DFT results

SnTiBa2O6 [Fm-3m, cubic] (absolute temperature 600 K) was studied in r2SCAN meta-GGA, where its median mean free path (MFP) of heat-conducting phonons equals 18 nm, its median speed of heat-carrying phonons equals 3.3 km/s and its median lifetime of the phonons responsible for heat conduction equals 4.3 ps.